Simulation summary

Li5TlIn in R3m, Sn substituting for Tl, 1 in 4 | PBE+D3(BJ) (remark: doubtful: it includes the strain energy of another functional's geometry) | substitution energy: -0.7 eV
WTiO4 (100) surface in Imm2, slab thickness = 8.0 Å | GGA-PBEsol | EA: 3.3 eV
orthorhombic platinum silicide, substitutional zinc on the platinum site (Zn(Pt)), 6.25% Zn doping | GGA-PBEsol | electronic DOS in a window of about ±0.4 eV centered on the Fermi energy: 0.255 states/eV per atom
alpha-tin (001) surface in Fd-3m, 10.0 Å layer with hydrogen surface passivation | GGA-PBE | z_max − z_min of the non-H nuclei in the slab: 8.149 angstrom | d_min (non-H atoms only): 2.845 angstrom